Simulation summary

Task: estimate the HSE06 result for Co₂MnAl (P4/mmm) (remark: doubtful).
Answer: GH 75.05 GPa, E_Hill 182.2 GPa, elastic stiffness coefficient c11 199.0 GPa, elastic stiffness coefficient c12 14.76 GPa, elastic stiffness coefficient c13 92.95 GPa and elastic stiffness coefficient c33 168.8 GPa